First-principles data

La7YGe3Se5 (R3m)
functional: PBEsol
heat of formation: -1.62 eV/atom

monoclinic La<sub>8</sub>P<sub>4</sub>Se<sub>3</sub> (C2/m)
functional: PBEsol
heat of formation: -1.67 eV/atom

tetragonal intermetallic NbCu<sub>2</sub>Zn<sub>3</sub> (P4/mmm)
functional: HSE06
remark: doubtful: it includes the strain energy of another functional's geometry
heat of formation: -0.11 eV/atom

roterbärite (CuPdBiSe<sub>3</sub>)
functional: HSE06
heat of formation: -0.42 eV/atom

tetragonal intermetallic Ta<sub>2</sub>Ir<sub>2</sub>Au (P4/mbm)
functional: PBEsol
heat of formation: -0.40 eV/atom

LaTaO4 (P2/c)
functional: LAK
remark: doubtful: it includes the strain energy of another functional's geometry
heat of formation: -3.65 eV/atom

monoclinic intermetallic FeCoNi<sub>10</sub> (C2/m)
functional: MACE-MPA-0 (machine-learned potential)
heat of formation: -0.03 eV/atom

AuSn5Sb4 (I4/mmm)
functional: r2SCAN
heat of formation: 0.03 eV/atom

Mg4SnSe2STe2 (Pm)
functional: SCAN
remark: doubtful: it includes the strain energy of another functional's geometry
heat of formation: -1.02 eV/atom

AuAlTe2 (I-42d)
functional: r2SCAN
heat of formation: -0.35 eV/atom

monoclinic Ba<sub>2</sub>Ir<sub>2</sub>S<sub>3</sub>O (Pm)
functional: MACE-MPA-0 (machine-learned potential)
heat of formation: -1.14 eV/atom

Sc4TeS3Se (P-1)
functional: r2SCAN
heat of formation: -1.97 eV/atom